DFT results

compound, space group, case, functional, remark, result
CsCl-type GdCd, -, (110) surface plane, RPBE, -, DFT (RPBE) adsorption energy for H* -0.57 eV; ΔE_OH* (RPBE) -1.94 eV; DFT-RPBE adsorption energy of atomic hydrogen minus that of OH 1.37 eV
Sc2MnNi3, "P63/mmc, hexagonal", (10-10) surface plane, RPBE, -, DFT (RPBE) adsorption energy for H* -0.78 eV; DFT (RPBE) adsorption energy for S* -2.97 eV; RPBE adsorption energy difference E_ads(H) − E_ads(S) 2.19 eV
Mg7Pd2Ga2, "C2/m, monoclinic", (11-1) surface plane, RPBE, -, DFT (RPBE) adsorption energy for H* -0.06 eV
Mo4Ni2C, Fd-3m, "(111) surface, slab: large", RPBE, -, DFT (RPBE) adsorption energy for H* -0.68 eV
Ti2AlC MAX phase, P63/mmc, (0001) surface, RPBE, -, DFT (RPBE) adsorption energy for H* -1.272 eV
Pd5Se8, "F-43m, cubic", "(100) surface plane, slab: large", RPBE, -, DFT (RPBE) adsorption energy for H* 0.137 eV; ΔE_CO* (RPBE) -0.29 eV; DFT-RPBE adsorption energy of atomic hydrogen minus that of CO 0.43 eV
Mn4Co5Ga, "R-3m, rhombohedral", "(11-20) surface plane, slab: large", RPBE, -, DFT (RPBE) adsorption energy for H* -0.65 eV; DFT (RPBE) adsorption energy for N* -1.15 eV; RPBE adsorption energy difference E_ads(H) − E_ads(N) 0.50 eV
NbMo, "Cmmm, orthorhombic", (010) surface plane, RPBE, -, DFT (RPBE) adsorption energy for H* -0.77 eV; DFT (RPBE) adsorption energy for N* -1.62 eV; RPBE adsorption energy difference E_ads(H) − E_ads(N) 0.85 eV
Ti3ReRh2, P4/mmm, -, RPBE, −1.04 eV on another face, DFT (RPBE) adsorption energy for H* -0.494 eV
SrPd2Bi2, "P21/m, monoclinic", (100) surface plane, RPBE, relaxed again to a volume 8% larger than its try's, DFT (RPBE) adsorption energy for H* 0.08 eV
Pd2Cu3, P4/mmm, (110) surface, RPBE, -, DFT (RPBE) adsorption energy for H* -0.358 eV
Mg2Pd3Au, "Cmmm, orthorhombic", (131) surface plane, RPBE, -, DFT (RPBE) adsorption energy for H* -0.414 eV; ΔE_CO* (RPBE) -1.12 eV; DFT-RPBE adsorption energy of atomic hydrogen minus that of CO 0.71 eV
Co3Ni8, "C2/m, monoclinic", (113) surface plane, RPBE, -, DFT (RPBE) adsorption energy for H* -0.42 eV
Ta3Si2, "P4/mbm, tetragonal", (211) surface plane, RPBE, -, DFT (RPBE) adsorption energy for H* -0.84 eV
B3 BeSe, -, (110) surface plane, RPBE, -, DFT (RPBE) adsorption energy for H* 1.75 eV
NdMg2Ag, "Fm-3m, cubic", "(110) surface plane, slab: large", RPBE, -, DFT (RPBE) adsorption energy for H* -0.715 eV